Compound	System	Functional	Remark	Result
the 180° domain wall on (10-10) in wurtzite ZnS	the zigzag inversion boundary IDB*	HSE06 on r2SCAN+rVV10 geometries	not checked against measurements; small changes of the gap are unreliable	computed band gap E_g (of a single domain, on the supercell's k-mesh) 3.35 eV; computed band gap E_g (with the walls, on the supercell's k-mesh) 3.39 eV; ΔE_v (relative to single domain) -0.01 eV; E_c − E_c(single domain) 0.03 eV
dysprosium-doped zinc blende GaN, 8.33 at.% on the cation sublattice	zero external stress, random alloy modelled by one Ga44Dy4N48 SQS	PBEsol	the same calculation in HSE06 missed its lab check; 4f levels left out	computed band gap E_g (counting any defect levels) 1.77 eV
rutile TiO2 with 2 Ti replaced by Pb and 2 oxygen vacancies in a supercell of 8 formula units	most stable of the configurations tested, unstressed, monoclinic Cm	DD-PBE0 on r2SCAN+rVV10 geometries	not checked against measurements; the rutile cell is probably only metastable; the rutile cell is partly reconstructed	computed band gap E_g 3.22 eV
rutile-phase TiO2 containing 1 Al and 1 Ta in place of Ti atoms per 8 formula units	lowest-energy configuration found, (001) film under +2% biaxial strain, space group Cm	DD-PBE0 on r2SCAN+rVV10 geometries	not checked against measurements	computed band gap E_g 3.42 eV
polar orthorhombic (Pca21) HfO2 with Ca on 6.25% of the cation sites and compensating vacancies on 3.12% of the O sites	(111) film at 0% biaxial strain, one quasi-random Hf30Ca2O62 cell	HSE06 on r2SCAN+rVV10 geometries	not checked against measurements	computed band gap E_g (counting any defect levels) 5.16 eV
single-layer MoSe2 capped with one H-MoSTe layer (Te-Mo-S, S outermost) in AbA-BaB stacking order	stacking notation starts at the bottom, capitals mark anions, common in-plane lattice imposed on the layers	r2SCAN+rVV10	not checked against measurements	computed band gap E_g 0.62 eV
rutile TiO2 with 2 Al for Ti and 1 O vacancy in 16 formula units	lowest arrangement found, (110) film strained 50% of the way to the lattice of MoO2, space group Cm	HSE06 on r2SCAN+rVV10 geometries	not checked against measurements; the rutile cell can't hold a distortion that may lower it; for one orientation of the dopants	computed band gap E_g 3.51 eV
polar orthorhombic (Pca21) Hf0.5Zr0.5O2 with La on 6.25% of the cation sites and compensating vacancies on 1.56% of the O sites	(001) film with ε_xx = ε_yy = -2% in the film plane, one Hf15Zr15La2O63 SQS supercell, homogeneous reversal, former spacer layers carrying the polarization afterwards and former polar layers acting as spacers	HSE06 on r2SCAN+rVV10 geometries	-	computed band gap E_g (at the transition state) 5.15 eV
antipolar orthorhombic (Pbca) Hf0.5Zr0.5O2 with Ca on 3.12% of the cation sites and compensating vacancies on 1.56% of the O sites	clamped to the polar phase's (001) plane at +1% biaxial strain, in its own lowest orientation, one quasi-random Zr16Hf15CaO63 cell	HSE06 on r2SCAN+rVV10 geometries	not checked against measurements	computed band gap E_g (counting any defect levels) 5.48 eV
t-phase (P42/nmc) Hf0.5Zr0.5O2 with Sc dopants on 6.25% of cation sites and both compensating (1.56%) and uncompensated (1.56%) vacancies on the O sublattice	zero external stress, random alloy modelled by one Hf15Zr15Sc2O62 SQS	HSE06	not checked against measurements; the tetragonal cell is distorted, and is tetragonal only on average	computed band gap E_g (counting any defect levels) 2.19 eV
90° ferroelectric domain wall lying in the (011) plane of Pca2_1 Hf0.5Zr0.5O2 in the head-to-tail configuration	a twin that exchanges b and c, by the operation (-a,c,b), cations ordered in planes that alternate along a	HSE06 on r2SCAN+rVV10 geometries	not checked against measurements	computed band gap E_g (of a single domain, on the supercell's k-mesh) 5.72 eV; computed band gap E_g (with the walls, on the supercell's k-mesh) 5.30 eV; ΔE_v (relative to single domain) 0.11 eV; E_c − E_c(single domain) -0.32 eV; size of the potential step across the wall 0.38 eV
coherent rutile TiO2/HfO2 multilayer with periodic (100) stacking	2 and 1 cation planes in turn, stress-free, space group Pnn2	DD-PBE0 on r2SCAN+rVV10 geometries	not checked against measurements; the rutile cell can't hold a distortion that may lower it	computed band gap E_g 3.63 eV
polar orthorhombic (Pca21) ZrO2 with N on 3.12% of the anion sites and compensating vacancies on 1.56% of the O sites	(001) thin film biaxially strained by -2%, Zr32O61N2 simulation cell	HSE06 on r2SCAN+rVV10 geometries	not checked against measurements	computed band gap E_g (counting any defect levels) 4.73 eV
ZrO2 + 6.25 at.% Si (cation basis), orthorhombic Pbca, antipolar	film constrained in plane to the (111) net of the polar phase, biaxially strained by +1%, own lowest-energy orientation, alloy modeled by one Zr30Si2O64 SQS	LDA	not checked against measurements	computed band gap E_g (counting any defect levels) 3.45 eV
wurtzite GaN alloyed with Sc at 33.3% of the cation sites	(0001) film with ε_xx = ε_yy = -3% in the film plane, one Ga32Sc16N48 SQS supercell, all dipoles reversed together via the layered hexagonal structure	HSE06 on r2SCAN+rVV10 geometries	-	computed band gap E_g (at the transition state) 3.13 eV
wurtzite GaN alloyed with Gd at 25% of the cation sites	stress-free, single Ga36Gd12N48 special quasirandom structure, lowest-barrier path found without constraints for polarization reversal in 48 formula units	HSE06 on r2SCAN+rVV10 geometries	4f levels left out	computed band gap E_g (at the transition state) 2.57 eV